First-principles data

Formula & Space group & System & Method & Remark & Result \\
\hline
GaInPAs & P-4m2 & +0.75% biaxial strain in the (001) plane & PET-MAD-S 1.6 (machine-learned potential) & - & energy relative to the unstrained cell 0.805 meV/atom; mean in-plane stress, positive in tension 0.706 GPa \\
ScTaCl8 & P2 & +2% biaxial strain in the (001) plane & HSE06 & doubtful: it includes the strain energy of another functional's geometry & energy relative to the unstrained cell -3.825 meV/atom \\
InGa3Se2S2 & P3m1 & -2.25% biaxial strain in the (0001) plane & MACE-MPA-0+D3(BJ) (machine-learned potential) & - & energy relative to the unstrained cell 9.373 meV/atom; mean in-plane stress, positive in tension -2.901 GPa \\
Mo2C & Pbcn & +3% uniaxial strain along [100] & PET-MAD-S 1.6 (machine-learned potential) & - & energy relative to the unstrained cell 7.086 meV/atom; uniaxial stress, positive in tension 6.088 GPa \\